Calculations on monoclinic CuSn2GaO4 (C2/m, No. 12) with hybrid DFT (HSE06) yield a computed smallest valence-to-conduction band gap at the same k-point of 2.390 eV.